Computed values

- hexagonal TiSe (No. 187), on the lattice of TiS: CHGNet 0.3.0 (machine-learned potential) lowest ω_opt(Γ) (< 0 if imaginary) 317.5 cm^-1
- monoclinic TaTi2Si3 (No. 10): PBEsol electronic density of states near the Fermi level (within about 0.2 eV) 0.669 states/eV per atom, ħω_p (directional average) 6.029 eV, orientationally averaged ρλ figure of merit 7.987 10⁻¹⁶ Ω m²
- CaNiAlSi2 (I-4m2): HSE06 lowest ω_opt(Γ) (< 0 if imaginary) 108.5 cm^-1
- double perovskite La2MgGeO6, +3% uniaxial strain along [11-20]: r2SCAN+D3(BJ) calculated Eg 4.45 eV
- rhombohedral Cu3Pt2 (No. 166), -1.2% biaxial strain in the (0001) plane: PBEsol cell volume per atom 12.9 Å³/atom
- tetragonal PdO (P42/mmc), +2% uniaxial strain along [001]: r2SCAN cell parameter a 3.027 angstrom, c 5.481 angstrom, crystallographic density Dx 8.094 g/cc, ⟨dNN⟩ 2.042 angstrom, shortest O–neighbor distance in the first coordination shell 2.042 angstrom, maximum first-shell bond length around oxygen 2.042 angstrom; vs experiment: unstrained PdO (P42/mmc): density 8.31 g/cm³; unstrained PdO (tetragonal, P42/mmc): a = 3.041, c = 5.335 Å (powder, secondary phase in LaFe0.475Co0.475Pd0.05O3 catalyst, XRD Rietveld refinement)
- cubic HgMgLiP (No. 216): PBEsol bulk modulus B0 57 GPa
- CuAlI4 (I-4): PBEsol ΔEf -0.69 eV/atom